DFT results

formula; system; method; remark; result
hydroxylated α-Al2O3(0001) surface with 15.3 bridging OH groups per nm²; "surface O atom (bonded to H and 2 Al, and to Ir of the adsorbate; donating an H bond to O; 0.1 Å above the adsorbate-free surface's top heavy atom; one of 2 alike) beside the adsorbed product of the step O-H* + Ir(acac)3 → O-Ir(acac)2* + Hacac, coverage 0.73 per nm²"; r²SCAN+rVV10; the product may have lower forms; "r(O-H) 0.97 Å; smallest bonded O–Al distance 1.85 Å; length of the longest oxygen–aluminum bond 2.19 Å; r(O_surf–Ir_ads) 2.05 Å; H···O distance of the donated hydrogen bond 1.86 Å"
a-SiO2 with OH coverage of 4.1 nm⁻²; "surface O atom (bonded to H and Si, and to Zr of the adsorbate; 0.6 Å below the adsorbate-free surface's top heavy atom) beside the adsorbed product of the step O-H* + (O)2Zr(NMe2)2* → (O)3Zr(NMe2)* + HNMe2 (earlier: Zr(NMe2)4 binds at O-H and loses NMe2 as HNMe2, then the grafted group loses NMe2 as HNMe2 to another O-H), coverage 0.69 per nm²"; r²SCAN+rVV10; "one small patch, and a learned potential made the glass; the surface is metastable, as it has a lower form; the product may have lower forms"; "r(O-H) 0.97 Å; r(O-Si) 1.65 Å; r(O_surf–Zr_ads) 2.36 Å"